Computed values

Formula & Case & Method & Remark & Result \\
\hline
S absorbed interstitially beneath the Si-terminated RhSi(011) surface (MnP-type structure) & with b < a < c, S loading of 1.3 atoms/nm², energetically preferred site 2.15 to 4.3 Å deep & BEEF-vdW on rescaled rev-vdW-DF2 geometries & the same calculation in rev-vdW-DF2 missed its lab check on pure metals; a whole plane shifted sideways, so it may depend on the slab's size & S incorporation energy referenced to gaseous H2S minus H2 (negative means exothermic) 3.03 eV; E − E(S on surface) 3.87 eV \\
hydrogen-terminated Ge(110) surface & neutral Se atom on Ge's site, 1.36 nm² surface cell & HSE06-D3(BJ)//r2SCAN+rVV10 & r2SCAN+rVV10 missed its lab check; the dopant has lost some of that site's bonds & ΔE_seg from layer 6 to the surface layer, negative when the atom prefers the surface layer -0.91 eV; E_seg(6→1) with the top-site H removed as ½ H2, negative if favourable -1.33 eV \\